Lu3Au3Bi2Sb2 (space group I213), temperature: 600, bands: hse06, carriers: holes, doping: 19 / AMSET without the carriers' screening of phonons (r²SCAN's bands fitted to HSE06's, with spin-orbit coupling) / hole mobility at 600 K (AMSET) 51 cm²/Vs / AMSET-calculated p-type mobility at 600 K along the axis with the second-highest mobility 51 cm²/Vs / ratio of POP to total scattering rate for holes in the pristine crystal at T = 600 K 91 % / Fröhlich scattering rate for holes in the pristine material at 600 K 36.2 per ps / AMSET-calculated mobility at 600 K for a hole concentration of 10¹⁹ cm⁻³ 44 cm²/Vs / σ (p = 10¹⁹ cm⁻³, 600 K, AMSET) 70 S/cm
CeOBr₂ (space group P6₃/mmc, No. 194) / AMSET without the carriers' screening of phonons (r²SCAN's bands fitted to HSE06's, with spin-orbit coupling) / hole mobility at 600 K (AMSET) 4 cm²/Vs / p-type PF_max (AMSET, 600 K) 4.0 μW/(cm K²) / S (AMSET, p = 10¹⁹ cm⁻³, T = 600 K) 432 μV/K / dimensionless figure of merit at 600 K, optimized over hole concentration, for an assumed phonon thermal conductivity 0.21 / AMSET-calculated p-type mobility at 600 K along the axis with the second-highest mobility 4 cm²/Vs / Fröhlich scattering rate for holes in the pristine material at 600 K 291.5 per ps